Computed values

Task: estimate the DFT (r2SCAN) result for NaGaSe₂ (P3̄m1, no. 164) (remark: doubtful: two programs disagree under PBEsol).
Answer: lattice thermal conductivity (κxx + κyy + κzz)/3 at 300 K 1.819 W/mK, basal-plane (⊥ c) lattice thermal conductivity at T = 300 K 2.027 W/mK and κl,avg (300 K, no isotope scattering) 1.827 W/mK

Q: What does hybrid DFT (HSE06) give for barium yttrium tantalate (C2/m, no. 12)?
A: The ρ_calc is 7.098 g/cc, the average nearest-neighbour interatomic distance is 2.174 Å, the lattice parameter a is 10.32 Å, the lattice parameter b is 5.959 Å, the length of lattice vector c is 5.975 Å and the angle between the a and c axes of the conventional cell is 125.3 degrees.

Q: What does DFT-PBEsol give for Sr₂BN₂Cl (R3̄m, no. 166)?
A: The static k value is 8.

Q: What does hybrid DFT (HSE06) give for CdAg₆Al (P6̄m2, no. 187)?
A: The theoretical band gap Eg is 0.0 eV.

Q: What does DFT (LDA) give for Co2NiSi3P6 (C2) (at 8 GPa)?
A: The electronic DOS in a window of about ±0.4 eV centered on the Fermi energy is 0.441 states/eV per atom.

Task: estimate the DFT (r2SCAN) result for ScSb (P63/mmc) (at 1 GPa).
Answer: basal-plane resistivity scaling figure of merit (ρ0λ) 48.55 10⁻¹⁶ Ω m² and out-of-plane (c-axis) ρλ product 71.44 10⁻¹⁶ Ω m²

Q: What does HSE03 give for Sc₄RhPd₃ (P4/mmm, no. 123)?
A: The theoretical band gap Eg is 0.0 eV.

Task: estimate the HSEsol result for Be₂Cd₃STe₄ (Imm2, no. 44) (at 4 GPa).
Answer: theoretical band gap Eg 1.8 eV

Task: estimate the AM05 result for CaHfGeO₅ (C2/c, no. 15) ((001) plane strained biaxially by +3%).
Answer: theoretical band gap Eg 3.7 eV

Task: estimate the hybrid DFT (HSE06) result for HgCu₂S₂Te (P3m1, no. 156).
Answer: electronic DOS in a window of about ±0.4 eV centered on the Fermi energy 0.487 states/eV per atom

Task: estimate the r2SCAN+D3(BJ) result for Sc₂SiGeS₆ (R3, no. 146).
Answer: theoretical direct gap Eg,dir 1.557 eV

Q: What does DFT (r2SCAN) give for cubic perovskite cesium magnesium trichloride?
A: The lowest zone-center optical phonon frequency (negative if imaginary) is 85.66 1/cm, the ε∞ (isotropic average) is 2.858, the mean long-wavelength refractive index is 1.690 and the birefringence (ne − no) is 0.000.